Calculated properties

formula & space group & functional & result \\
\hline
Al2 Cl8 In1 Li1 & P-3m1 & r²SCAN+rVV10 & electron mass (in the ab plane) 2.0 m_e; electron mass (along c) 46 m_e \\
Ag2 F7 Pb2 Rb1 & Immm & DFT (r2SCAN) & electron mass (along c) 0.45 m_e; electron mass (along a) 0.50 m_e; electron mass (along b) 0.65 m_e \\
K1 Lu1 S4 Si1 & P2_1 & DFT (r2SCAN) & electron mass (along b) 0.81 m_e; electron mass (at 2° from a) 0.99 m_e; electron mass (at 2° from the normal to the ab plane) 10 m_e \\
O3 Pt1 Sr1 & Cmcm & DFT (r2SCAN) & electron mass (along a) 0.90 m_e; electron mass (along b) 1.4 m_e; electron mass (along c) 10 m_e \\
F4 Tl2 V1 & I4/mmm & r²SCAN+U & electron mass (in the ab plane) 0.48 m_e; electron mass (along c) 0.66 m_e \\
Br8 In3 K3 Sn1 & R-3m & r²SCAN+rVV10 & electron mass (in the ab plane) 0.41 m_e; electron mass (along c) 1.2 m_e \\
Cr2 K3 P3 S12 & P2_1/c & r²SCAN+rVV10 & electron mass (along b) 37 m_e \\
Cd1 P2 Rb2 Se6 & P2_1/c & r²SCAN+rVV10 & electron mass (along b) 0.57 m_e; electron mass (at 11° from a) 1.1 m_e; electron mass (at 11° from the normal to the ab plane) 1.2 m_e \\